DFT results

At the transition-state theory on optB88-vdW//r2SCAN+rVV10 level, tricarbonyl(trimethylenemethane)ruthenium adsorbed on a full inhibitor layer of pyridine (bound by pyridine → pyridine*; 1.9 per nm²), less one molecule per cell, on disordered RuO2 layer on Ru(0001), with 3.8 OH per nm² (a model of ruthenium's native oxide) (1.57 nm² cell, gas at 10 Pa) (remark: not checked against measurements; its electronic state is in doubt; one patch of a glass that a learned potential made; with estimated vibrations) shows a log10 of the equilibrium site occupancy (fraction of sites) by the intact molecule at 250 °C, neglecting reactions of -2.7.
At the transition-state theory on r2SCAN+rVV10 level, (cyclopentadienyl)tris(dimethylamido)hafnium adsorbed on SiO2(101) (α-cristobalite, 4.9 Si-H/nm²) (1.63 nm² supercell, gas pressure 10 Pa) (remark: not checked against measurements) shows a log10 of the equilibrium site occupancy (fraction of sites) by the intact molecule at 250 °C, neglecting reactions of -9.8.
According to transition-state theory on optB88-vdW//r2SCAN+rVV10, bis(acetylacetonato)dioxomolybdenum adsorbed on a full inhibitor layer of (dimethylamino)trimethylsilane (bound by SiMe3(NMe2) → SiC5H14N* + ½ H2; 2.0 per nm²) on bare W(110) (1.48 nm² cell, gas at 10 Pa) (remark: not checked against measurements; the inhibitors move aside, over an unknown barrier; with estimated vibrations) has a log10 of the equilibrium site occupancy (fraction of sites) by the intact molecule at 250 °C, neglecting reactions of 0.0.
At the transition-state theory on optB88-vdW//r2SCAN+rVV10 level, (ethylcyclopentadienyl)(pyrrolyl)ruthenium adsorbed on a full inhibitor layer of acetylacetone (enol) (bound by Hacac → C5H7O2* + ½ H2; 3.4 per nm²) on clean (100)-oriented TiN surface (1.78 nm² supercell, gas pressure 10 Pa) (remark: not checked against measurements; its electronic state is in doubt; with estimated vibrations) shows a log10 of the equilibrium site occupancy (fraction of sites) by the intact molecule at 250 °C, neglecting reactions of -7.9.
At the transition-state theory on r2SCAN+rVV10 level, MoCl5 adsorbed on a full inhibitor layer of 3-hexyne (bound by hexyne + H* → C6H11*; 2.7 per nm²) on amorphous WO3 with an OH density of 4.1 nm⁻², as a model of native W oxide (1.46 nm² supercell, gas pressure 10 Pa) (remark: not checked against measurements; one patch of a glass that a learned potential made; with estimated vibrations) shows a log10 of the equilibrium site occupancy (fraction of sites) by the intact molecule at 400 °C, neglecting reactions of -7.8.
At the transition-state theory on rev-vdW-DF2//r2SCAN+rVV10 level, MoCl5 adsorbed on a full inhibitor layer of trimethoxy(propyl)silane (bound by Si(nPr)(OMe)3 → SiC6H15O3* + ½ H2; 1.4 per nm²), less one molecule per cell, on Co (0001), bare (1.47 nm² supercell, gas pressure 10 Pa) (remark: not checked against measurements; its electronic state is in doubt; with estimated vibrations) shows a log10 of the equilibrium site occupancy (fraction of sites) by the intact molecule at 400 °C, neglecting reactions of 0.0.
At the transition-state theory on rev-vdW-DF2//r2SCAN+rVV10 level, HfCl4 adsorbed on a full inhibitor layer of diethyl disulfide (bound by Et2S2 → 2 C2H5S*; 2.7 per nm²), less one molecule per cell, on Cu (111), bare (1.48 nm² supercell, gas pressure 10 Pa) (remark: not checked against measurements; the inhibitors move aside, over an unknown barrier; the reference layer relaxed to a lower form; with estimated vibrations) shows a log10 of the equilibrium site occupancy (fraction of sites) by the intact molecule at 250 °C, neglecting reactions of 0.0.
According to transition-state theory on HSE06-D3(BJ)//r2SCAN+rVV10, bis(ethylbenzene)molybdenum adsorbed on amorphous MoO3 with 4.1 OH per nm² (a model of molybdenum's native oxide) (1.46 nm² cell, gas at 10 Pa) (remark: not checked against measurements; one patch of a glass that a learned potential made) has a log10 of the equilibrium site occupancy (fraction of sites) by the intact molecule at 250 °C, neglecting reactions of 0.0.
According to transition-state theory on rev-vdW-DF2//r2SCAN+rVV10, bis(cyclopentadienyl)cobalt adsorbed on a full inhibitor layer of acetylacetone (enol) (bound by Hacac → C5H7O2* + ½ H2; 2.5 per nm²) on bare Ru(0001) (1.57 nm² cell, gas at 10 Pa) (remark: not checked against measurements; with estimated vibrations) has a log10 of the equilibrium site occupancy (fraction of sites) by the intact molecule at 250 °C, neglecting reactions of -4.7.
According to transition-state theory on rev-vdW-DF2//r2SCAN+rVV10, MoO2Cl2 adsorbed on a full inhibitor layer of aniline (bound by aniline → C6H6N* + H*; 3.6 per nm²), less one molecule per cell, on bare CoSi2(111) with the surface stacking sequence Si/Co/Si (1.10 nm² supercell, gas pressure 10 Pa) (remark: not checked against measurements; with estimated vibrations) has a log10 of the equilibrium site occupancy (fraction of sites) by the intact molecule at 400 °C, neglecting reactions of 0.0.
According to transition-state theory on rev-vdW-DF2//r2SCAN+rVV10, H2 adsorbed on amorphous TiO2 with 4.1 OH per nm², carrying the product of Ru(acac)2(CO)2 → Ru(acac)2(CO)* + CO (1.46 nm² supercell, gas pressure 10 Pa) (remark: not checked against measurements; one patch of a glass that a learned potential made) has a log10 of the equilibrium site occupancy (fraction of sites) by the intact molecule at 250 °C, neglecting reactions of -8.2.
According to transition-state theory on r2SCAN+rVV10, H2 adsorbed on a full inhibitor layer of 3-hexyne (bound by hexyne + H* → C6H11*; 2.8 per nm²) on native cobalt oxide, modelled as wurtzite CoO(0001) with 5.7 bridging OH/nm² (1.40 nm² supercell, gas pressure 10 Pa) (remark: this method missed its lab check on layers' densities and losses) has a log10 of the equilibrium site occupancy (fraction of sites) by the intact molecule at 250 °C, neglecting reactions of -6.4.